{"compound": "CoPtSi2", "space_group": "Pmn21", "system": "substitutional Ag impurity at the Pt site (Ag(Pt)), 1 in 8", "method": "PET-MAD-S 1.6 (machine-learned potential)", "ΔE_sub [eV]": 2.67}
{"compound": "Li4Zn4As3P", "space_group": "P-43m", "system": "substitutional Si impurity at the P site (Si(P)), 1 in 4", "method": "GGA-PBE", "ΔE_sub [eV]": 1.51}
{"compound": "MgSnAs2", "space_group": "R3m", "system": "Te substituting for As (next to 3 Mg and 1 Sn), 1 in 14", "method": "r2SCAN+D3(BJ)", "ΔE_sub [eV]": -0.32}
{"compound": "K2Be2AsP", "space_group": "P-6m2", "system": "substitutional Te impurity at the As site (Te(As)), 1 in 4", "method": "MACE-MPA-0+D3(BJ) (machine-learned potential)", "ΔE_sub [eV]": 0.20}
{"compound": "Sc2GaAlO6", "space_group": "R3", "system": "substitutional Sn impurity at the Ga site (Sn(Ga)), 1 in 4", "method": "r²SCAN", "ΔE_sub [eV]": 2.98}
{"compound": "baddeleyite-type TaNO", "system": "substitutional P impurity at the O site (P(O)), 1 in 8", "method": "r²SCAN", "ΔE_sub [eV]": 8.08}
{"compound": "Cd2SeTe", "space_group": "R3m", "system": "I substituting for Te, under -1.2% of biaxial strain in the (0001) plane ({111} on the underlying cubic axes), 1 in 7", "method": "PET-OMat-S (machine-learned potential)", "ΔE_sub [eV]": 0.03}
{"compound": "cristobalite-type BPO4", "system": "substitutional Cd impurity at the B site (Cd(B)), 1 in 5", "method": "PET-OMat-S (machine-learned potential)", "ΔE_sub [eV]": 5.01}
{"compound": "PbSnSSe", "space_group": "R3m", "system": "In substituting for Sn, 1 in 7", "method": "PET-MAD-S 1.6 (machine-learned potential)", "ΔE_sub [eV]": -0.18}
{"compound": "BaGa2H2", "space_group": "P-3m1", "system": "substitutional F impurity at the H site (F(H)), 1 in 12", "method": "PBEsol+D3", "remark": "doubtful: it includes the strain energy of another functional's geometry", "ΔE_sub [eV]": -3.74}
{"compound": "ScAu2", "space_group": "I4/mmm", "system": "substitutional Mg impurity at the Sc site (Mg(Sc)), 1 in 9", "method": "PET-OMAD-S (machine-learned potential)", "ΔE_sub [eV]": 1.15}
{"compound": "WSnSe4", "space_group": "P-6m2", "system": "substitutional Nb impurity at the W site (Nb(W)), 1 in 4", "method": "MACE-MPA-0 (machine-learned potential)", "remark": "doubtful: it includes the strain energy of another functional's geometry", "ΔE_sub [eV]": -1.11}
{"compound": "TiSiC2", "space_group": "P3m1", "system": "substitutional N impurity at the C site (N(C)) (site 2 of 8), 1 in 24", "method": "GGA-PBEsol", "ΔE_sub [eV]": -1.46}
{"compound": "ordered Rb0.5K0.5H", "space_group": "R-3m", "system": "substitutional Na impurity at the K site (Na(K)), 1 in 7", "method": "PET-OMat-S (machine-learned potential)", "ΔE_sub [eV]": 0.31}
{"compound": "ZrTiN2", "space_group": "P4/mmm", "system": "O substituting for N (next to 2 Ti and 4 Zr), 1 in 16", "method": "GGA-PBE", "ΔE_sub [eV]": -1.59}
{"compound": "NaYS2", "space_group": "R-3m", "system": "substitutional Cd impurity at the Na site (Cd(Na)), 1 in 7", "method": "PET-MAD-S 1.6 (machine-learned potential)", "ΔE_sub [eV]": 2.23}
{"compound": "MoSeTe", "space_group": "P-6m2", "system": "As substituting for Se, 1 in 8", "method": "rVV10", "remark": "doubtful: it includes the strain energy of another functional's geometry", "ΔE_sub [eV]": 1.16}
{"compound": "ordered W0.5Mo0.5Se2", "space_group": "P-6m2", "system": "substitutional Nb impurity at the Mo site (Nb(Mo)), under -1.2% of biaxial strain in the (0001) plane, 1 in 4", "method": "DFT-LDA", "remark": "doubtful: it includes the strain energy of another functional's geometry", "ΔE_sub [eV]": -0.37}
{"compound": "Al2AsSb", "space_group": "P2", "system": "Si substituting for Al (site 2 of 2), 1 in 12", "method": "PET-OMat-S (machine-learned potential)", "ΔE_sub [eV]": 1.25}
{"compound": "ordered Sn0.2Si0.8C", "space_group": "I-4m2", "system": "substitutional As impurity at the C site (As(C)) (site 3 of 3), 1 in 25", "method": "r²SCAN", "remark": "doubtful", "ΔE_sub [eV]": 2.99}
{"compound": "h-ScMnO3", "system": "substitutional Zr impurity at the Sc site (Zr(Sc)) (site 1 of 2), 1 in 6", "method": "DFT-LDA", "remark": "doubtful: it includes the strain energy of another functional's geometry", "ΔE_sub [eV]": 0.43}
{"compound": "C54 RuAl2", "system": "substitutional Cd impurity at the Al site (Cd(Al)), 1 in 16", "method": "GGA-PBE", "ΔE_sub [eV]": 2.45}
{"compound": "Hf2ZrCN2", "space_group": "P3m1", "system": "substitutional Bi impurity at the Hf site (Bi(Hf)) (next to 3 C and 3 N), 1 in 8", "method": "r2SCAN+SOC", "remark": "doubtful: it includes the strain energy of another functional's geometry", "ΔE_sub [eV]": 7.59}
{"compound": "Sr2ZrTiO6", "space_group": "I4/m", "system": "substitutional Nb impurity at the Zr site (Nb(Zr)), 1 in 4", "method": "optB88-vdW", "remark": "doubtful: it includes the strain energy of another functional's geometry", "ΔE_sub [eV]": 2.18}
{"compound": "SnSi5C6", "space_group": "P3m1", "system": "substitutional Ga impurity at the Si site (Ga(Si)) (site 1 of 5), 1 in 15", "method": "SCAN", "remark": "doubtful: it includes the strain energy of another functional's geometry", "ΔE_sub [eV]": 2.22}
{"compound": "K2Ag2SiGeO6", "space_group": "C2", "system": "substitutional Ni impurity at the Ag site (Ni(Ag)) (site 2 of 2), 1 in 6", "method": "r²SCAN", "ΔE_sub [eV]": 0.31}
{"compound": "Ge3Si5", "space_group": "R3m", "system": "Sb substituting for Si (site 2 of 5), 1 in 20", "method": "DFT-LDA", "remark": "doubtful: it includes the strain energy of another functional's geometry", "ΔE_sub [eV]": 0.85}
{"compound": "LaPtSb", "space_group": "F-43m", "system": "substitutional Cd impurity at the Sb site (Cd(Sb)), 1 in 8", "method": "GGA-PBEsol", "ΔE_sub [eV]": 1.83}
{"compound": "ordered Sn0.0625Ge0.0625Si0.875", "space_group": "P-42m", "system": "substitutional Al impurity at the Si site (Al(Si)) (site 1 of 5), 1 in 28", "method": "PET-MAD-S 1.6 (machine-learned potential)", "ΔE_sub [eV]": 0.51}
{"compound": "orthorhombic La2Ti2O7", "space_group": "Cmc21", "system": "substitutional Ce impurity at the La site (Ce(La)) (7-fold site), 1 in 8", "method": "GGA-PBE", "ΔE_sub [eV]": 0.34}
{"compound": "Ga3Al3AsSb5", "space_group": "P1", "system": "Se substituting for Sb (site 3 of 5), 1 in 10", "method": "DFT-LDA", "remark": "doubtful", "ΔE_sub [eV]": -0.46}
{"compound": "rhombohedral Al4C3", "space_group": "R-3m", "system": "Ge substituting for Al (site 1 of 2), 1 in 16", "method": "GGA-PBE", "remark": "doubtful: it includes the strain energy of another functional's geometry", "ΔE_sub [eV]": 2.74}